[rev-vdW-DF2] interstitial S inside the layer in free-standing monolayer 2H-WS2 (remark: the same atoms are lower as another defect; not checked against measurements): binding energy of the free neutral atom to the sheet (positive if bound) = -3.33 eV
[HSE06-D3(BJ)//r2SCAN+rVV10] amorphous Al2O3 with 7.2 F per nm², reaction AlBr* + 2 F* → Al vacancy + AlF2Br(g) at a top Al atom (originally bonded to 2 O and 2 F), 1.11 nm² cell (remark: not checked against measurements; one patch of a glass that a learned potential made; the surface is metastable, as it has a lower form): ΔE_des of the etch product = 3.26 eV